DFT results

With PET-MAD-S 1.6 (machine-learned potential), we obtain for Bi1 Br6 K1 Na2 (space group R3, No. 146) a volume of 34 Å³/atom. Calculations on Ca1 H2 Pd1 (space group R$\bar{3}$m, No. 166) with PET-OMat-S (machine-learned potential) yield a formation energy of -0.5 eV/atom. Calculations on Al2 In1 N3 (space group I$\bar{4}$m2, No. 119) (-3% axial strain in the [110] direction) with DD-r2SCANH yield a calculated smallest direct gap of 3.392 eV. Calculations on Bi2 Ir1 Li1 O6 (space group R3, No. 146) (-2.4% (11$\bar{2}$0) biaxial strain) with r²SCAN yield a lattice constant c of 13.61 Å, a density of 9.665 g/cm³, a mean distance to the nearest neighbour of 2.042 Å, a shortest distance from O to its first shell of neighbours of 1.964 Å, a longest distance from O to its first shell of neighbours of 2.047 Å and a strain normal to the (11-20) plane of 1.859 %. Calculations on Cd1 S2 Se1 Zn2 (space group C222, No. 21) (+1.5% (001) biaxial strain) with r²SCAN (remark: without LO-TO splitting) yield a highest zone-center phonon of 310 cm-1. With PBEsol+D3(BJ), we obtain for AuIn (space group P-1) a volume of 20 Å³/atom. With r²SCAN, we obtain for Ta4Mo3 (space group P6/mmm) a formation energy of 0.0 eV/atom. Calculations on Be2 Cd1 Te4 Zn1 (space group I$\bar{4}$, No. 82) with DD-RSH-CAM yield a calculated band gap of 3.1 eV. Calculations on In4 N3 P1 (space group Pm, No. 6) with r²SCAN yield a formation energy of -0.1 eV/atom. With r²SCAN, we obtain for Al6 As5 Sb1 (space group P3m1, No. 156) a hole mass (harmonic mean over directions) of 0.298 m_e. With GGA-PBEsol, we obtain for Li2PbF6 (space group P-31m) (remark: doubtful) a hole mass (harmonic mean over directions) of 5.689 m_e. Calculations on Hg1 Se2 Te2 Zn3 (space group P3m1, No. 156) (+3% strain along [11$\bar{2}$0], no Poisson relaxation) with SevenNet-0+D3(BJ) (machine-learned potential) yield an energy relative to the unstrained cell of 4.810 meV/atom and a uniaxial stress, positive in tension of 1.874 GPa.